Relaxed structures from a DFT study of the reaction H2O(g) → OH* + H* (dissociative adsorption) at two atoms of one trimer (bare As and bare As) on clean GaAs(111)B-2×2

They can include metastable forms and reference structures, such as a clean host or a free molecule. Learned potentials proposed many of the starting structures, and made any amorphous part.

A slab (As48Ga36H20O), relaxed in r2SCAN+rVV10 with the first 45 atoms held:
105
Lattice="13.834 0 0 6.917 11.9806 0 0 0 27.5" pbc="T T F"
H 3.171 0.087 6
H 5.406 1.204 6
H 12.173 2.704 6
H 10.088 4.08 6
H 12.323 5.197 6
H 5.256 6.697 6
H 17.005 8.073 6
H 5.406 9.191 6
H 12.173 10.691 6
As 4.611 0 6.51
As 11.528 3.994 6.51
As 4.611 7.987 6.51
H 11.528 0 7.4
H 1.153 1.997 7.4
H 8.07 1.997 7.4
H 4.611 3.994 7.4
H 8.07 5.99 7.4
H 14.987 5.99 7.4
H 11.528 7.987 7.4
H 8.07 9.984 7.4
H 14.987 9.984 7.4
Ga 4.611 0 8.97
Ga 11.528 0 8.97
Ga 1.153 1.997 8.97
Ga 8.07 1.997 8.97
Ga 4.611 3.994 8.97
Ga 11.528 3.994 8.97
Ga 8.07 5.99 8.97
Ga 14.987 5.99 8.97
Ga 4.611 7.987 8.97
Ga 11.528 7.987 8.97
Ga 8.07 9.984 8.97
Ga 14.987 9.984 8.97
As 0 0 9.785
As 6.917 0 9.785
As 3.458 1.997 9.785
As 10.375 1.997 9.785
As 6.917 3.994 9.785
As 13.834 3.994 9.785
As 3.459 5.99 9.785
As 10.376 5.99 9.785
As 6.917 7.987 9.785
As 13.834 7.987 9.785
As 10.376 9.984 9.785
As 17.293 9.984 9.785
Ga 13.784 0.005 12.201
Ga 3.499 2.019 12.225
Ga 10.421 1.979 12.226
Ga 6.868 3.994 12.199
Ga 3.498 5.967 12.223
Ga 10.418 6.013 12.225
Ga 13.781 7.985 12.198
Ga 10.415 9.966 12.224
Ga 17.334 10.004 12.225
Ga 6.893 0 12.267
Ga 13.814 3.993 12.271
Ga 6.898 7.985 12.268
As 2.298 0.003 12.841
As 9.219 3.994 12.84
As 16.133 7.986 12.833
As 9.227 0.002 13.07
As 5.772 2.007 13.128
As 12.69 1.991 13.142
As 2.312 3.993 13.081
As 5.768 5.981 13.123
As 12.688 5.998 13.132
As 9.23 7.989 13.076
As 5.774 9.991 13.124
As 12.688 9.972 13.122
Ga 2.306 0.01 15.2
Ga 9.231 3.999 15.198
Ga 16.14 7.986 15.19
Ga 9.374 0.003 15.566
Ga 12.602 1.852 15.633
Ga 5.675 2.151 15.61
Ga 2.484 3.989 15.585
Ga 5.67 5.828 15.603
Ga 12.591 6.146 15.616
Ga 9.402 7.992 15.578
Ga 12.588 9.823 15.602
Ga 19.526 10.115 15.604
As 1.203 1.926 16.214
As 8.114 2.078 16.187
As 11.444 3.998 16.213
As 8.102 5.926 16.162
As 15.031 6.063 16.18
As 18.36 7.98 16.184
As 15.024 9.908 16.175
As 8.123 10.062 16.192
As 11.455 11.974 16.169
As 18.422 11.959 16.707
As 4.602 3.991 16.764
As 11.517 7.987 16.763
As 1.649 1.244 18.534
As 8.498 2.779 18.507
As 10.634 4.048 18.526
As 8.472 5.266 18.484
As 15.426 6.748 18.499
As 17.576 7.991 18.502
As 15.425 9.234 18.494
As 8.54 10.742 18.514
As 10.705 11.961 18.491
H 12.052 0.998 18.918
O 12.507 1.666 19.456
H 11.99 1.729 20.264

A slab (As48Ga36H20O), relaxed in r2SCAN+rVV10 with the first 45 atoms held:
105
Lattice="13.834 0 0 6.917 11.9806 0 0 0 27.5" pbc="T T F"
H 3.171 0.087 6
H 5.406 1.204 6
H 12.173 2.704 6
H 10.088 4.08 6
H 12.323 5.197 6
H 5.256 6.697 6
H 17.005 8.073 6
H 5.406 9.191 6
H 12.173 10.691 6
As 4.611 0 6.51
As 11.528 3.994 6.51
As 4.611 7.987 6.51
H 11.528 0 7.4
H 1.153 1.997 7.4
H 8.07 1.997 7.4
H 4.611 3.994 7.4
H 8.07 5.99 7.4
H 14.987 5.99 7.4
H 11.528 7.987 7.4
H 8.07 9.984 7.4
H 14.987 9.984 7.4
Ga 4.611 0 8.97
Ga 11.528 0 8.97
Ga 1.153 1.997 8.97
Ga 8.07 1.997 8.97
Ga 4.611 3.994 8.97
Ga 11.528 3.994 8.97
Ga 8.07 5.99 8.97
Ga 14.987 5.99 8.97
Ga 4.611 7.987 8.97
Ga 11.528 7.987 8.97
Ga 8.07 9.984 8.97
Ga 14.987 9.984 8.97
As 0 0 9.785
As 6.917 0 9.785
As 3.458 1.997 9.785
As 10.375 1.997 9.785
As 6.917 3.994 9.785
As 13.834 3.994 9.785
As 3.459 5.99 9.785
As 10.376 5.99 9.785
As 6.917 7.987 9.785
As 13.834 7.987 9.785
As 10.376 9.984 9.785
As 17.293 9.984 9.785
Ga 13.782 0.001 12.199
Ga 3.501 2.018 12.224
Ga 10.417 1.977 12.224
Ga 6.866 3.994 12.199
Ga 3.501 5.969 12.224
Ga 10.417 6.012 12.224
Ga 13.782 7.987 12.199
Ga 10.416 9.962 12.224
Ga 17.334 10.006 12.224
Ga 6.897 0.001 12.27
Ga 13.813 3.994 12.271
Ga 6.896 7.987 12.271
As 2.299 0 12.834
As 9.217 3.994 12.835
As 16.133 7.987 12.834
As 9.23 0.001 13.077
As 5.771 2.006 13.129
As 12.687 1.988 13.131
As 2.313 3.994 13.078
As 5.771 5.981 13.131
As 12.687 5.999 13.131
As 9.23 7.987 13.078
As 5.771 9.993 13.129
As 12.687 9.975 13.129
Ga 2.307 0 15.191
Ga 9.225 3.995 15.191
Ga 16.141 7.987 15.191
Ga 9.402 0.006 15.578
Ga 12.587 1.845 15.614
Ga 5.678 2.154 15.612
Ga 2.487 3.994 15.579
Ga 5.68 5.833 15.614
Ga 12.587 6.142 15.615
Ga 9.402 7.984 15.58
Ga 12.59 9.825 15.611
Ga 19.507 10.142 15.612
As 4.528 0 16.185
As 1.195 1.926 16.177
As 8.115 2.072 16.181
As 11.44 3.993 16.198
As 8.116 5.916 16.187
As 15.029 6.062 16.179
As 18.362 7.987 16.186
As 15.03 9.914 16.176
As 8.114 10.055 16.179
As 11.517 0.001 16.764
As 4.602 3.992 16.764
As 11.517 7.986 16.765
As 3.741 0.001 18.501
As 1.591 1.245 18.496
As 8.506 2.75 18.501
As 10.66 3.998 18.519
As 8.51 5.242 18.509
As 15.424 6.747 18.498
As 17.574 7.99 18.502
As 15.424 9.233 18.494
As 8.508 10.739 18.497
O 9.186 3.962 21.443
H 9.394 3.051 21.669
H 8.255 4.059 21.667
